Computed values

Formula & Space group & Functional & Slope of Eg versus pressure [meV/GPa] & Calculated band gap volume deformation potential [eV] & Calculated dE_g^dir/d ln V [eV] & Bulk modulus −V(∂P/∂V) [GPa] \\
\hline
tetragonal Ca₆Cu₃N₅ & P4₂mc, tetragonal & DFT (r2SCAN) & 7.6 & -0.61 & -1.91 & 80.0 \\